Computed values

formula & symmetry & case & theory & magnetic moment [μB per atom] \\
\hline
NiCoO2 & R-3m & on the lattice of PtCoO2 & GGA-PBE & 0.15 \\
CoCu & P63/mmc & - & LDA & 0.76 \\
Sn4Ni3PbO12 & Im-3 & - & r²SCAN & 0.30 \\
Ba2MnFeO6 & P4/mmm & - & GGA-PBEsol & 0.67 \\